Computed values

With PBE+D3(BJ), we obtain for 3R-WSe2 in R3m, No. 160 a mean electronic relative permittivity of 13.21 and a long-wavelength refractive index (mean over directions) of 3.634. Measurements on WSe2 (P63/mmc) find a refractive index of 4.5.
With PBEsol, we obtain for the monoclinic ordered Sc0.25In0.5Al0.25N(010) surface in Cm, No. 8 (film thickness 5.1 Å) a computed band gap of 1.0 eV.